| Crystal | Symmetry | Case | Theory | Result |
|---|---|---|---|---|
| Cu2Ag7 | P-3m1, No. 164 | (10-11) surface, t_film = 9.7 Å | r²SCAN | electron work function 4.2 eV |
| Al6VTa | P4/mmm, No. 123 | Ge substituting for Al (next to 8 Al and 4 V), 16.7% Ge substitution | mBEEF | DOS within ~0.4 eV of EF 0.444 states/eV per atom |
| RhRbCs3O4 | Cm, No. 8 | - | MACE-MPA-0 (machine-learned potential) | ΔHf -1.2 eV/atom |
| RuTa2 | P4/mmm, No. 123 | - | PET-OMAD-S (machine-learned potential) | ΔHf -0.3 eV/atom |